Computed values

rMS-RPBEl gives the point defect $\mathrm{V_{Pt}}^{0}$ (next to 2 S, 2 Se and 2 Te) in Pt$_5$S$_4$Se$_3$Te$_3$ (P1) (30 atoms/cell) (remark: doubtful: the cell, or its vacuum, may be too small for this result) a density of states N(E) averaged over approximately E$_F$ ± 0.4 eV of 0.220 states/eV per atom.